DFT results

ordered CdSe0.8Te0.2(100) surface (I-4), film thickness 14.6 Å; LDA (remark: doubtful: it includes the strain energy of another functional's geometry); surface energy: 0.69 J/m²
TaNbWMo3 (P21/m); HSE06; density of states within about 0.4 eV of the Fermi level: 0.420 states/eV per atom